First-principles data

Calculations on tetragonal KCd2BS4 (space group I-42m) with r2SCAN+rVV10 yield a mean atomic volume of 21.0 Å³ per atom.
With r2SCAN, we obtain for rhombohedral Na2AgYCl6 (space group R-3) a mean atomic volume of 26.0 Å³ per atom.